{"formula": "Mo(110) (clean)", "case": "band of the rock of CH3 bonded to Mo and Si (the 2nd highest in wavenumber of 3 such; 2 modes per cell) at the reacting site before the step Cl* + SiMe3* → SiMe3Cl (earlier: SiMe3Cl dissociates at its bond to Cl), 1.1 nm² cell", "xc": "r2SCAN+rVV10", "remark": "such values missed their lab check in r2SCAN+rVV10", "ν̃_harm of the band's lowest-wavenumber component [cm-1]": 747, "highest harmonic frequency in the band [cm-1]": 767}
{"formula": "CFO(a) → CF(a) + O(a) on the Ru(0001) surface with a preadsorbed oxygen density of 9.8 atoms/nm²", "case": "1.02 nm² cell", "xc": "optB88-vdW//rev-vdW-DF2", "remark": "the same calculation in rev-vdW-DF2 missed its lab check on clean surfaces' barriers; the barrier may be too high, as the path starts above the reactants' lowest state; the layer rearranges into a higher form than its reference, and a lower one may exist", "Ea from the adsorbed reactant [eV]": 1.68, "reverse activation barrier from the separately adsorbed products [eV]": 1.53, "ΔΔE_TS (covered − clean, each vs. gas phase) [eV]": 1.11}
{"formula": "monolayer 1T-HfS2 (free-standing) containing NO_S", "xc": "r2SCAN+rVV10", "remark": "such values missed their lab check", "(0/-) charge transition level above the VBM [eV]": 0.32, "(0/-) charge transition level below the CBM [eV]": 1.31, "absolute (0/-1) transition level (vacuum level = 0) [eV]": -6.39}
{"formula": "*CF2O → *CF2 + *O over Ir(100)", "xc": "RPBE//rev-vdW-DF2", "remark": "the reactant is unbound in this method, so this means little", "Ea from the adsorbed reactant [eV]": 0.65}
{"formula": "bare C54-TiSi2(001)", "case": "recoil ejection of Si from the surface, kick along the outward normal to the Si atom, which has 4 Si-Ti and 3 Si-Si bonds to the surface and is outermost, 1.57 nm² cell at 0 K", "xc": "RPBE on r2SCAN geometries", "remark": "not checked against measurements", "unrelaxed removal energy of neutral Si (all atoms fixed) [eV]": 4.98}
{"formula": "MgO", "case": "magnesium-site tin, net spin 0 μB at charge +2 and 1 μB at charge +1", "xc": "DFT-r2SCAN", "remark": "one charge is never the lowest (negative U); from an extrapolated curve; such barriers missed their lab check, and real ones can be far lower", "classical thermal barrier for electron capture from the 1D configuration-coordinate model, starting charge state +2 [eV]": 0.04, "electron capture barrier from Marcus theory (initial charge state +2) [eV]": 0.02, "Marcus activation energy for hole capture by the defect in charge state +1 [eV]": 0.87}
{"formula": "(101)-oriented alpha-cristobalite SiO2 with 4.9 Q3 Si-OH surface sites per nm²", "case": "band of the Si-O stretch of OH bonded to Si (mixed with the motion of the slab's own bonds; the higher in wavenumber of 2 such; one mode per cell) at the reacting site after the step O-H* + SiH3(NiPr2) → O-SiH3* + HNiPr2, 1.6 nm² cell", "xc": "DFT-PBEsol", "remark": "another conformer than in r2SCAN+rVV10; the product may have lower forms", "mean length of the bonds involved in the stretch [Å]": 1.628}
{"formula": "GaAl3P4", "sg": "P-43m", "case": "Cr on Al's site, an ordered alloy", "xc": "DFT-r2SCAN", "Cr–P nearest-neighbour bond length for charge -2 [Å]": 2.41, "off-centre displacement of the Cr atom at charge -2 [Å]": 0.01}
{"formula": "a-Ga2O3", "case": "reaction Ga-O + HBr → Ga-Br + H-O of one molecule with one Ga-O bond, at one 1.79 Å bond picked for a low transition state and for a low product, with the attacked Ga bonded to 4 O, and the leaving O to 2 Ga at an angle of 103° to the bond", "xc": "r2SCAN+rVV10", "remark": "this method missed its lab check on reaction energies; a learned potential made the glass; other bonds change too; the search is unsure in glasses with a metal; the molecule falls apart with no barrier; the attacked bond doesn't fully break", "reaction free energy (25 °C, 1 bar of each gas) [eV]": -1.07, "reaction free energy (400 °C, 1 bar of each gas) [eV]": -0.49, "reaction free energy (900 °C, 1 bar of each gas) [eV]": 0.26}
{"formula": "Si", "case": "iron–gold defect pair (Fe_i–Au_Si), charge -1, spin 2, about Cs symmetry, nucleus: Si with 4 Si at 2.33 to 2.36 Å, 4.74 Å from the atom with the most spin, mean of 2 alike", "xc": "PBEsol on HSE06 geometries", "remark": "the ground state is unsure; another electronic state than HSE06's; not a gapped ground state in this method; the isotropic part lacks core polarization", "²⁹Si isotropic hyperfine coupling constant [MHz]": -12.1, "²⁹Si anisotropic HFCC A_aniso (A∥ = A_iso + 2A_aniso) [MHz]": -1.63}
{"formula": "cubic Pd", "sg": "Fm-3m", "case": "Ar–vacancy complex, Ar next to 12 Pd", "xc": "DFT-r2SCAN", "remark": "not checked against measurements; run without spin, though r2SCAN would give the crystal moments; the small cell strains the interstitial, raising its energy", "Eb of interstitial Ar to the vacancy (no ZPE, Eb > 0 for attraction) [eV]": 4.96, "E_bind(Ar_i–vacancy) incl. ZPE (attraction positive) [eV]": 4.95}
{"formula": "Ge(100)-(2×1), with one OH and one H on each dimer, and every OH on the same side of the row, after replacing 0.8 OH per nm² by F", "case": "reaction OH(surface) + 1/2 F2(g) → F(surface) + 1/2 O2(g) + 1/2 H2(g), 1.28 nm² cell", "xc": "rev-vdW-DF2//r2SCAN+rVV10", "remark": "r2SCAN+rVV10 missed its lab check on metals", "mean reaction energy between zero coverage and this coverage [eV]": -0.56}
{"formula": "monoclinic InGaZnO4", "sg": "P2/m", "case": "fluorine interstitial, Ga and Zn ordered in rows, charge +2, spin 3/2, about Cs symmetry, nucleus: In with 6 O at 2.14 to 2.25 Å, 7.38 Å from the atom with the most spin, mean of 2 alike", "xc": "PBEsol on HSE06 geometries", "atomic spin population (Voronoi partitioning) [electrons]": 0.000}
{"formula": "a-GaZnO (Ga:Zn = 2:1)", "case": "O atom (bonded to 2 Ga and 1 Zn at 1.83 to 2.13 Å), defect-free, quenched sample 3", "xc": "r2SCAN with semicore states", "remark": "such values missed their lab check; a learned potential made the glass; the sign means little, as η is near 1", "C_Q (e²qQ/h) of ¹⁷O [MHz]": -4.80}
{"formula": "the gas-phase ligand exchange IrCl(CO)3 + AlI3 → IrI(CO)3 + AlClI2", "xc": "collision theory for hard spheres 5 Å across", "remark": "not checked against measurements; no saddle was found, and the real rate may be far lower; one step's saddle wasn't found in DFT", "log10 of an upper bound on the high-pressure-limit rate coefficient in cm³ molecule⁻¹ s⁻¹ at 100 °C": -9.8, "log10 of an upper bound on the high-pressure-limit rate coefficient in cm³ molecule⁻¹ s⁻¹ at 200 °C": -9.7, "log10 of an upper bound on the high-pressure-limit rate coefficient in cm³ molecule⁻¹ s⁻¹ at 300 °C": -9.7, "log10 of an upper bound on the high-pressure-limit rate coefficient in cm³ molecule⁻¹ s⁻¹ at 400 °C": -9.7}
{"formula": "HfZrO4", "sg": "Pc", "case": "scandium–fluorine defect pair (Sc_Hf–F_O), an ordered alloy, in its lowest form at each charge", "xc": "DFT-HSE06", "remark": "not checked against measurements", "formation energy change ΔE_form at the VBM for defect charge -2 and a -1.5% hydrostatic change in cell volume [meV]": 92, "formation energy change ΔE_form at the VBM for defect charge -2 and a +1.5% hydrostatic change in cell volume [meV]": -114, "ΔE_form (+2% biaxial strain, (001) plane, q = -2, EF at VBM) [meV]": -83, "strain-induced shift in formation energy for charge state q = -2 with EF at the valence band maximum, uniaxial stress along [100], ε = -1% [meV]": -50, "strain-induced shift in formation energy for charge state q = -2 with EF at the valence band maximum, uniaxial stress along [100], ε = +1% [meV]": 42}
{"formula": "amorphous In-Ga-Zn-O (In:Ga:Zn = 3:1:1)", "case": "In atom (bonded to 5 O; to 6 O without the defect; 2.58 Å from the defect) at interstitial H (charge -1; as a hydroxyl; nearest metals Zn at 2.4 Å, In at 2.6 Å, Ga at 2.6 Å, In at 2.7 Å and In at 2.9 Å)", "xc": "DFT-r2SCAN", "remark": "not checked against measurements; a learned potential made the glass; metals trap two of the electrons, and in HSE06 such forms are almost never as stable as charge +1; includes a lasting rearrangement of the glass; without the cell's charged background, about 0.2 eV higher per unit of positive charge; with the core hole its sign may differ", "In 1s BE shift (initial state only) vs. mean In BE of the defect-free film [eV]": 0.45, "initial-state In 1s core-level binding energy shift relative to the same atom in the defect-free structure [eV]": 0.31}
{"formula": "the reaction Si3H8* → SiH3SiHSiH3* + H* on Si-terminated NbSi2(10-12) precovered with 6.5 Br per nm²", "case": "1.53 nm² cell", "xc": "harmonic transition-state theory on r2SCAN+rVV10//rev-vdW-DF2", "remark": "the same calculation in rev-vdW-DF2 missed its lab check on clean surfaces' barriers; the surface itself rearranges; the layer rearranges into a higher form than its reference, and a lower one may exist; the barrier may be far too high, as the top wasn't joined to the reactant; getting through the layer probably has a higher barrier; no saddle, as the path falls straight to the products", "log10(sr) at 300 °C, with sr the reactive sticking coefficient without blocking by the layer": -11.9}
{"formula": "a-GaZnO (Ga:Zn = 1:5)", "case": "Zn atom (bonded to 4 O and 1 H; to 4 O without the defect; 2.02 Å from the defect) at interstitial H (charge -1; as H on metal; nearest metals Zn at 1.7 Å, Zn at 2.0 Å, Zn at 2.4 Å, Zn at 2.5 Å and Zn at 2.9 Å)", "xc": "LAK on r2SCAN geometries", "remark": "such values missed their lab check; a learned potential made the glass; usually not the lowest form at this charge", "⁶⁷Zn C_Q [MHz]": -17.0}
{"formula": "bilayer of GaSe-type GaInSe2 (Se-In-Ga-Se from the bottom) on SnSe2 in AbC CaaC stacking", "case": "sites lettered from the bottom, anions in capitals, strained to a common lattice", "xc": "r2SCAN+rVV10", "remark": "not checked against measurements", "energy relative to AbC AbbA stacking [meV per unit cell]": 76.32, "perpendicular distance between facing atomic planes of neighbouring layers [Å]": 3.865, "ΔV (top vacuum − bottom vacuum) [mV]": 271.4}
{"formula": "cubic MgZn3Se4", "sg": "P-43m", "case": "argon interstitial, an ordered alloy", "xc": "DFT-r2SCAN", "Ar–Mg nearest-neighbour bond length for charge 0 [Å]": 2.46}
{"formula": "Mo2C", "sg": "Pbcn", "case": "Ge migration by the vacancy mechanism, on Mo's site, paired with a vacancy of Mo, axes a < c < b, rich limits set by the pure elements or spontaneous vacancies, ignoring other compounds", "xc": "PBEsol on r2SCAN geometries", "remark": "the same calculation in r2SCAN missed its lab check; diffusion in real samples may be far faster", "activation energy of diffusion with equilibrium vacancies, Mo-rich [eV]": 5.36, "activation energy of diffusion with equilibrium vacancies, C-rich [eV]": 5.06}
{"formula": "the aqueous conversion of [GaBr2(H2O)4]⁺ (octahedral, singlet) to [GaBr2(H2O)3]⁺ (trigonal bipyramidal, singlet)", "case": "balanced by liquid water", "xc": "r2SCAN-D4/SMD//B3LYP-D4 with no outer waters", "remark": "not checked against measurements", "standard Gibbs energy difference (products − reactants) at 25 °C [kJ mol⁻¹]": 8.3}
{"formula": "reaction Rh(Me-amd)(CO)2* → Rh(CO)2* + Me-amd* on Rh(111) precovered with 10.2 H per nm²", "case": "1.57 nm² cell, Me-amd: N,N'-dimethylacetamidinate", "xc": "harmonic transition-state theory on RPBE//rev-vdW-DF2", "remark": "the barrier may be far too high, as the path may not begin at the reactant's lowest pose; DFT didn't follow the whole path; may be too fast, as any rise to the separated fragments isn't counted", "log10(sr) at 300 °C, with sr the reactive sticking coefficient without blocking by the layer": -7.6}
{"formula": "a-InZnO (In:Zn = 2:1)", "case": "O atom (bonded to 1 In and 2 Zn; 2.08 Å from the defect) at an O vacancy (charge 0; the missing O was bonded to 2 In and 1 Zn; nearest metals In at 1.5 Å, In at 1.9 Å, Zn at 2.1 Å, Zn at 3.6 Å and In at 3.6 Å)", "xc": "LAK on r2SCAN geometries", "remark": "such values missed their lab check; a learned potential made the glass; includes a lasting rearrangement of the glass", "C_Q (e²qQ/h) of ¹⁷O [MHz]": 4.32}
{"formula": "Rh substituting for one Si atom at a depth of 3.2 Å in Si-terminated Mo3Si(110)", "xc": "rev-vdW-DF2", "h_Rh above the clean-surface top atomic plane [Å]": -3.20, "Rh off-centering distance [Å]": 0.03, "distance between Rh and the closest Mo atom [Å]": 2.67, "QTAIM charge of Rh [e]": -0.90, "greatest distance moved by a host atom [Å]": 0.05}
{"formula": "amorphous In-Ga-Zn-O (In:Ga:Zn = 2:1:1)", "case": "O atom (bonded to 2 In, 1 Ga and 1 Zn; 2.86 Å from the defect) at interstitial H (charge -1; as H on metal; nearest metals In at 1.8 Å, In at 2.1 Å, In at 2.8 Å, Ga at 3.1 Å and In at 3.2 Å)", "xc": "HSE06 on r2SCAN geometries", "remark": "such values missed their lab check; a learned potential made the glass; usually not the lowest form at this charge", "C_Q (e²qQ/h) of ¹⁷O [MHz]": -3.40}
{"formula": "reaction 5 AlH3(N(CH3)3)(g) + 2 NiCp(NO)(g) → Ni2Al3(s) + 2 AlCp(g) + 5 N(CH3)3(g) + 5/2 H2(g) + 2 NH3(g) + 2 H2O(g)", "xc": "r2SCAN+rVV10//rev-vdW-DF2", "remark": "this method missed its lab check, putting depositions too far uphill", "electronic energy of reaction [eV]": -8.28, "reaction free energy ΔG(T = 200 °C, pi = 1 bar for each gas) [eV]": -11.73, "reaction free energy ΔG(T = 300 °C, pi = 1 bar for each gas) [eV]": -12.55, "reaction free energy ΔG(T = 400 °C, pi = 1 bar for each gas) [eV]": -13.38}
{"formula": "amorphous In-Ga-Zn oxide (In:Ga:Zn = 10:1:1)", "case": "O atom (bonded to 2 In and 1 Zn; 3.19 Å from the defect) at an O vacancy (charge +2; the missing O was bonded to 2 In and 1 Zn; nearest metals Zn at 2.2 Å, In at 2.3 Å, In at 2.9 Å, Ga at 3.0 Å and In at 3.6 Å)", "xc": "DFT-r2SCAN", "remark": "such values missed their lab check; a learned potential made the glass", "C_Q (e²qQ/h) of ¹⁷O [MHz]": 5.59, "η (EFG)": 0.45}
{"formula": "AlN in the wurtzite structure with 25% Mg and 25% Hf cation substitution and with doped and dopant-free cation planes alternating along c", "case": "stress-free, Al24Mg12Hf12N48 cell, uniform polarization reversal through the layered hexagonal structure", "xc": "DFT-PBEsol", "remark": "the same calculation in r2SCAN+rVV10 missed its lab check; real films switch at far lower fields", "intrinsic coercive field for forward switching, from the steepest slope of the energy path [MV/cm]": 7.7, "intrinsic switching field from the maximum slope of the energy path, backward [MV/cm]": 7.8}
{"formula": "gas-phase protolysis MoO2(acac)2 + CH3OH → MoO2(CH3O)(acac) + Hacac", "case": "Hacac: acetylacetone (enol), acac: acetylacetonate", "xc": "ωB97X-D3(BJ)", "molar reaction entropy ΔrS at T = 298 K and p = 1 bar [J/(mol K)]": 33.9, "ΔZPE of reaction [kJ mol⁻¹]": 1.8}
{"formula": "tetragonal CuAl2", "sg": "I4/mcm", "case": "unsupported (100) film with a thickness of 1.1 nm, made, 11 atomic layers, both faces Al-terminated and cut 1.09 Å above the next Al layer, with 3.5 Cl atoms/nm² adsorbed in an ordered layer on the top face, 300 K, current along [010]", "xc": "PBEsol on rescaled r2SCAN geometries", "remark": "not checked against measurements; partly reconstructed from the ideal cut", "conductance per unit width in the ballistic limit (Fermi energy shifted by -0.2 eV) [G₀/nm]": 10.1, "conductance per unit width in the ballistic limit (Fermi energy shifted by -0.1 eV) [G₀/nm]": 10.5, "conductance per unit width in the ballistic limit (Fermi energy shifted by +0.1 eV) [G₀/nm]": 9.80, "conductance per unit width in the ballistic limit (Fermi energy shifted by +0.2 eV) [G₀/nm]": 9.90}